Computed values

C₆H₁₄ClNO₅ (P2₁) was studied in r2SCAN+rVV10, where its average volume of carbon atoms by Bader partitioning equals 6.1 Å³, its average volume of hydrogen atoms by Bader partitioning equals 4.2 Å³, its average volume of oxygen atoms by Bader partitioning equals 15.8 Å³, its average volume of nitrogen atoms by Bader partitioning equals 12.2 Å³ and its average volume of chlorine atoms by Bader partitioning equals 33.9 Å³.
ZrPd2In2 (Pmmn) was studied in r2SCAN, where its average volume of zirconium atoms by Bader partitioning equals 15.1 Å³, its average volume of palladium atoms by Bader partitioning equals 21.7 Å³ and its average volume of indium atoms by Bader partitioning equals 21.3 Å³.
Within r2SCAN, InMg₅Sc₆ (Cmmm) is found to have an average volume of scandium atoms by Bader partitioning of 17.2 Å³, an average volume of magnesium atoms by Bader partitioning of 25.6 Å³ and an average volume of indium atoms by Bader partitioning of 44.5 Å³.
Within r2SCAN, MgNiP (P6̄2m) is found to have an average volume of magnesium atoms by Bader partitioning of 5.2 Å³, an average volume of nickel atoms by Bader partitioning of 13.2 Å³ and an average volume of phosphorus atoms by Bader partitioning of 21.7 Å³.
C₂₂H₃₂F₁₂N₈P₂Pd (P1̄) was studied in r2SCAN+rVV10, where its average volume of nitrogen atoms by Bader partitioning equals 11.0 Å³, its average volume of hydrogen atoms by Bader partitioning equals 6.1 Å³, its average volume of palladium atoms by Bader partitioning equals 19.8 Å³, its average volume of carbon atoms by Bader partitioning equals 9.3 Å³, its average volume of phosphorus atoms by Bader partitioning equals 2.1 Å³ and its average volume of fluorine atoms by Bader partitioning equals 14.6 Å³.
Within r2SCAN+rVV10, Ba3InP3 (Cmce) is found to have an average volume of barium atoms by Bader partitioning of 29.6 Å³, an average volume of indium atoms by Bader partitioning of 19.1 Å³ and an average volume of phosphorus atoms by Bader partitioning of 38.9 Å³.
La2RhSe (Cmcm) was studied in r2SCAN+rVV10, where its average volume of lanthanum atoms by Bader partitioning equals 22.6 Å³, its average volume of rhodium atoms by Bader partitioning equals 27.9 Å³ and its average volume of selenium atoms by Bader partitioning equals 31.9 Å³.
Mg2MoPd9 (P4/mmm) was studied in r2SCAN, where its average volume of magnesium atoms by Bader partitioning equals 5.4 Å³, its average volume of molybdenum atoms by Bader partitioning equals 13.2 Å³ and its average volume of palladium atoms by Bader partitioning equals 17.4 Å³.
Within r2SCAN, AgCa₂Pt₃Sn₄ (P4̄m2) is found to have an average volume of calcium atoms by Bader partitioning of 15.2 Å³, an average volume of platinum atoms by Bader partitioning of 28.5 Å³, an average volume of silver atoms by Bader partitioning of 21.9 Å³ and an average volume of tin atoms by Bader partitioning of 22.3 Å³.
kagome metal Bi₅CsTi₃ was studied in r2SCAN+rVV10, where its average volume of cesium atoms by Bader partitioning equals 38.5 Å³, its average volume of titanium atoms by Bader partitioning equals 12.8 Å³ and its average volume of bismuth atoms by Bader partitioning equals 39.0 Å³.
IrLa₃Rh (C2/m) was studied in r2SCAN, where its average volume of lanthanum atoms by Bader partitioning equals 27.8 Å³, its average volume of rhodium atoms by Bader partitioning equals 32.4 Å³ and its average volume of iridium atoms by Bader partitioning equals 34.1 Å³.
BiCdSbSr₂ (Cmc2₁) was studied in r2SCAN+rVV10, where its average volume of strontium atoms by Bader partitioning equals 21.6 Å³, its average volume of cadmium atoms by Bader partitioning equals 26.0 Å³, its average volume of bismuth atoms by Bader partitioning equals 53.6 Å³ and its average volume of antimony atoms by Bader partitioning equals 46.7 Å³.
Within r2SCAN+U+rVV10, Cl₆Ti₂Tl (C2/m) is found to have an average volume of thallium atoms by Bader partitioning of 33.0 Å³, an average volume of titanium atoms by Bader partitioning of 10.4 Å³ and an average volume of chlorine atoms by Bader partitioning of 30.3 Å³.
Within r2SCAN+rVV10, C18H14FNO4 (P21) is found to have an average volume of carbon atoms by Bader partitioning of 9.1 Å³, an average volume of hydrogen atoms by Bader partitioning of 6.2 Å³, an average volume of oxygen atoms by Bader partitioning of 15.9 Å³, an average volume of nitrogen atoms by Bader partitioning of 10.7 Å³ and an average volume of fluorine atoms by Bader partitioning of 15.7 Å³.
Within r2SCAN+rVV10, SrTeBr6 (C2/m) is found to have an average volume of strontium atoms by Bader partitioning of 19.9 Å³, an average volume of tellurium atoms by Bader partitioning of 19.4 Å³ and an average volume of bromine atoms by Bader partitioning of 39.5 Å³.
Y3Ni2In3 (P-62m) was studied in r2SCAN, where its average volume of yttrium atoms by Bader partitioning equals 16.1 Å³, its average volume of nickel atoms by Bader partitioning equals 21.4 Å³ and its average volume of indium atoms by Bader partitioning equals 28.3 Å³.
CGaMoNb (P3̄m1) was studied in r2SCAN, where its average volume of niobium atoms by Bader partitioning equals 13.6 Å³, its average volume of molybdenum atoms by Bader partitioning equals 14.0 Å³, its average volume of gallium atoms by Bader partitioning equals 17.7 Å³ and its average volume of carbon atoms by Bader partitioning equals 10.1 Å³.
Rb2CeAg2S4 (C2/m) was studied in r2SCAN+rVV10, where its average volume of rubidium atoms by Bader partitioning equals 27.1 Å³, its average volume of silver atoms by Bader partitioning equals 19.1 Å³, its average volume of cerium atoms by Bader partitioning equals 18.5 Å³ and its average volume of sulfur atoms by Bader partitioning equals 29.2 Å³.
Within r2SCAN+rVV10, Cl₆InLaNa₂ (R3) is found to have an average volume of sodium atoms by Bader partitioning of 9.1 Å³, an average volume of lanthanum atoms by Bader partitioning of 21.6 Å³, an average volume of indium atoms by Bader partitioning of 32.0 Å³ and an average volume of chlorine atoms by Bader partitioning of 35.1 Å³.
Within r2SCAN, silver sulfate (I4̄2m) is found to have an average volume of silver atoms by Bader partitioning of 19.7 Å³, an average volume of sulfur atoms by Bader partitioning of 3.5 Å³ and an average volume of oxygen atoms by Bader partitioning of 14.9 Å³.
Within r2SCAN, CoGe₂Ti₂ (C2/m) is found to have an average volume of titanium atoms by Bader partitioning of 10.8 Å³, an average volume of cobalt atoms by Bader partitioning of 14.4 Å³ and an average volume of germanium atoms by Bader partitioning of 18.7 Å³.
Within r2SCAN+U+rVV10, Br₄FeH (Cc) is found to have an average volume of iron atoms by Bader partitioning of 12.5 Å³, an average volume of hydrogen atoms by Bader partitioning of 3.7 Å³ and an average volume of bromine atoms by Bader partitioning of 38.7 Å³.
MoO₅P (Pnma) was studied in r2SCAN+U, where its average volume of molybdenum atoms by Bader partitioning equals 9.8 Å³, its average volume of phosphorus atoms by Bader partitioning equals 2.7 Å³ and its average volume of oxygen atoms by Bader partitioning equals 15.4 Å³.
Cd₂PdSr (Cmcm) was studied in r2SCAN, where its average volume of strontium atoms by Bader partitioning equals 19.9 Å³, its average volume of palladium atoms by Bader partitioning equals 24.5 Å³ and its average volume of cadmium atoms by Bader partitioning equals 26.0 Å³.
Within r2SCAN, HoIn (Pm3̄m) is found to have an average volume of holmium atoms by Bader partitioning of 19.4 Å³ and an average volume of indium atoms by Bader partitioning of 32.0 Å³.
Within r2SCAN, FeMnZn₂ (Cmmm) is found to have an average volume of manganese atoms by Bader partitioning of 12.3 Å³, an average volume of iron atoms by Bader partitioning of 13.0 Å³ and an average volume of zinc atoms by Bader partitioning of 13.5 Å³.
Ag3CrO6 (Cmc21) was studied in r2SCAN, where its average volume of silver atoms by Bader partitioning equals 16.3 Å³, its average volume of chromium atoms by Bader partitioning equals 7.1 Å³ and its average volume of oxygen atoms by Bader partitioning equals 13.6 Å³.
C₁₂H₂₈Cd₃N₃₀O₂ (C2) was studied in r2SCAN+rVV10, where its average volume of cadmium atoms by Bader partitioning equals 15.6 Å³, its average volume of carbon atoms by Bader partitioning equals 5.4 Å³, its average volume of oxygen atoms by Bader partitioning equals 19.2 Å³, its average volume of nitrogen atoms by Bader partitioning equals 14.2 Å³ and its average volume of hydrogen atoms by Bader partitioning equals 3.1 Å³.
Within r2SCAN+rVV10, K3LiTl2I6 (C2/m) is found to have an average volume of potassium atoms by Bader partitioning of 22.8 Å³, an average volume of lithium atoms by Bader partitioning of 4.9 Å³, an average volume of thallium atoms by Bader partitioning of 33.4 Å³ and an average volume of iodine atoms by Bader partitioning of 56.7 Å³.
Within r2SCAN, Ho4NiB14 (P4/mnc) is found to have an average volume of holmium atoms by Bader partitioning of 13.8 Å³, an average volume of nickel atoms by Bader partitioning of 10.3 Å³ and an average volume of boron atoms by Bader partitioning of 9.1 Å³.
Rb2LiNbS4 (Fddd) was studied in r2SCAN+rVV10, where its average volume of rubidium atoms by Bader partitioning equals 29.9 Å³, its average volume of lithium atoms by Bader partitioning equals 3.3 Å³, its average volume of niobium atoms by Bader partitioning equals 14.3 Å³ and its average volume of sulfur atoms by Bader partitioning equals 37.6 Å³.
AlInLa₄Zn₂ (R3̄m) was studied in r2SCAN, where its average volume of lanthanum atoms by Bader partitioning equals 26.0 Å³, its average volume of zinc atoms by Bader partitioning equals 26.9 Å³, its average volume of indium atoms by Bader partitioning equals 36.0 Å³ and its average volume of aluminum atoms by Bader partitioning equals 32.1 Å³.